Computed values

[r2SCAN+rVV10//rev-vdW-DF2] CHOH adsorbed on Ir(111) precovered with 5.8 CH3C per nm², 1.03 nm² cell (remark: the same calculation in rev-vdW-DF2 missed its lab check on clean surfaces): reaction energy to form it from the gases CH₄, H₂O and H₂ = 1.26 eV, adsorption energy difference from the bare surface (positive if weaker) = 0.29 eV
[LAK on r2SCAN geometries] Si-substituted InN (P63mc, In-site dopant fraction 1.39%, dopant density 4.5×10²⁰ cm⁻³), periodic array of neutral dopants, at the undoped r2SCAN lattice, no spin-orbit coupling (remark: not checked against measurements): ΔE on doping of the lowest split VBM level = -0.290 eV, share of the valence-band-edge spectral weight in the lowest split level = 9 %, shift caused by doping in the second lowest of the levels split from the top of the valence band = 0.005 eV, share of the valence-band-edge spectral weight in the second-lowest split level = 87 %